Computed values

Q: What does TASK give for an O vacancy decorated with 2 H atoms in the interfacial region of Al$_2$O$_3$ on Ge(001) (a-Al$_2$O$_3$, 0.4 Å from interface 1 = upper Ge(001) surface in contact with Al$_2$O$_3$) (remark: one site in one model; shallow levels aren't counted; the passivant doesn't stay bonded at the defect; includes a wider rearrangement of the stack)?
A: The ground-state charge state in the p-type limit (E$_F$ at the Ge VBM) is 1 e and the defect charge state with the Fermi level at the Ge conduction band edge is 0.00 e.